AlCoO₃ in No. 161, temperature: 800 by PET-MAD corrected by r2SCAN+U, by classical dynamics => mean linear thermal expansion from 300 K to 800 K in dynamics under a potential corrected by DFT 8.5 10⁻⁶/K